Computed values

As measured, Cs2Te (Pnma) has a band gap of 3.3 eV. At the GGA-PBE level, Cs2Te (space group Pnma) (NM calculation) shows a calculated VBM–CBM gap of 1.76 eV.
At the the learned potential PET-MAD, at its own relaxed structure and not DFT's level, RbPd4S2 (space group Cmmm) shows a V (MLIP-relaxed) of 19.91 Å^3/atom, a MLIP formation energy of the MLIP-relaxed structure of -0.521 eV/atom and a MLIP hull distance at the MLIP-optimized geometry of 34 meV per atom.
At the r2SCAN+U level, Li4Fe3F12 (space group R-3) (element: Li) shows a binding energy averaged over all Li atoms in the crystal of 5.94 eV/atom, an average voltage for complete lithium deintercalation of 5.94 V, a volume change upon lithium uptake relative to the lithium-free structure of 0.2 %, an energy above competing phases after complete Li removal of 66 meV per atom and a theoretical specific energy as a cathode material for lithium batteries of 1504 Wh/kg.
According to r²SCAN, RhPdIn2 (space group P4/mmm) has an E_form of -0.53 eV/atom.
At the r2SCAN+rVV10 level, Ag2Mn3Te4 (space group I-42m) shows a crystal density of 5.74 g/cm3 and an E_coh of 3.34 eV/atom.
According to PBE with independent particles and HSE06's gap, at long wavelengths, Ba3Er4O9 (space group R3) (gap: HSE06, wavelength: 589, thickness: 500) has an independent-particle refractive index in the long-wavelength limit of 1.97 and a Δn(ω→0) in the IPA of 0.022.
According to r²SCAN, Na3Cu2OsO6 (space group P-1) has a crystal density of 6.11 g/cm3, a decomposition energy (negative if stable) of 22 meV per atom and an E_coh of 4.31 eV/atom.
At the r²SCAN level, Rb2U3O10 (space group I4/mmm) shows a net magnetic moment μ of 0.00 μ_B/atom.
According to GGA-PBE, ScTaC2 (space group R-3m) has an E_form of -0.69 eV/atom.
According to r²SCAN, Mn2Ir2Al (space group P4/mmm) has a net magnetic moment μ of 0.03 μ_B/atom.
According to r²SCAN, MnFeF6 (space group P-1) has a largest atom-resolved magnetic moment of 3.94 μB, a saturation magnetization of 0.12 T and an energy change from FM to the most stable non-FM ordering of -87 meV per magnetic atom.
At the GGA-PBE level, EuMg2Bi2 (space group P-3m1) shows a shear modulus G of 22 GPa and an elastic modulus (E) of 54 GPa.
At the HSEsol level, LuCu2ScS4 (space group P2/m) shows a calculated VBM–CBM gap of 1.99 eV.
According to r2SCAN+U, Li3Cr5O8 (space group Pm) has a cell volume per atom of 9.6 Å^3/atom.
According to GGA-PBE, RbTaF6 (space group P63/mmc) has a cell volume per atom of 27.2 Å^3/atom.
According to r²SCAN, CeGdNi2 (space group Amm2) has a cell volume per atom of 20.3 Å^3/atom.
At the r²SCAN level, RbOsO3 (space group Pn-3) shows a calculated VBM–CBM gap of 0.20 eV.
According to r²SCAN, RaWO4 (space group P4/nbm) (NM calculation) has a cell volume per atom of 18.0 Å^3/atom.
According to DD-r2SCANH with spin-orbit coupling, Te6ICl2 (space group C2/m) has a minimum direct energy gap less the fundamental gap with the dielectric-dependent hybrid DD-r²SCANH of 0.10 eV.
At the r²SCAN level, K3CuZn2As3 (space group P-62m) (remark: metallic, and in good metals electrons carry most of the heat) shows a mean sound velocity (Debye average) of 2.57 km/s, a maximum sound velocity over all directions of 5.08 km/s, a speed of the slowest acoustic mode in its slowest direction of 1.90 km/s, a polycrystalline specific acoustic impedance ρv_L of 15.9 MRayl and a κ_min (Cahill, 300 K) of 0.54 W/(m·K).
At the an optimally tuned hybrid (PBE-based) level, Li5CuS3 (space group I-4m2) shows a tuned SR EXX fraction of 27.7 % and a mean-square spread of the Wannier orbital chosen for optimal tuning of 0.60 Å².
At the r²SCAN level, BaBe3O4 (space group P-62c) shows a cell volume per atom of 10.8 Å^3/atom.
According to r2SCAN+rVV10, K3Mn2OsH9 (space group P63/mmc) has a largest atom-resolved magnetic moment of 3.61 μB, a saturation magnetization of 0.00 T and an energy change from FM to the most stable non-FM ordering of -63 meV per magnetic atom.
According to GGA-PBEsol, Ti9V3Ga4 (space group R32) has a net magnetic moment μ of 0.00 μ_B/atom.